{"formula": "copper", "sg": "Fm-3m", "case": "foreign Mn atom on the (100) crystal face, surface: vicinal (9 -1 1), unreconstructed, step direction: [011], terrace width: 11.4 Å, line density: 1 Mn per 7.6 Å of step, site: step edge, substituting Cu", "xc": "GGA-PBEsol", "remark": "converged only to about 0.04 eV", "work-function shift Δφ with respect to the clean surface [eV]": -0.10}
{"formula": "ruthenium metal", "sg": "P6_3/mmc", "case": "foreign Ag atom on the (0001) crystal face, unreconstructed vicinal (01-19) surface, close-packed B steps (triangular microfacet) alternating with A steps, mean terrace width 10.5 Å, Ag substituting for a surface Ru atom at the terrace center, one Ag per 8.1 Å of step length", "xc": "GGA-PBEsol", "remark": "converged only to about 0.04 eV", "work-function shift Δφ with respect to the clean surface [eV]": 0.00}